DFT results

compound, symmetry, functional, result
CrVO2F6, Cm, hybrid DFT (HSE06), calculated least direct gap 3.92 eV
(210) AgB3O5 surface, Pna21, DFT (r2SCAN), ionization potential 6.07 eV